Computed values

[vdW-DF2] Cr(CO)₆ on clean W(110), coverage 0.88 per nm², intact (remark: at best metastable, as a reacted form is lower in r2SCAN+rVV10): min. d(C–W), adsorbate C to surface W = 2.18 angstrom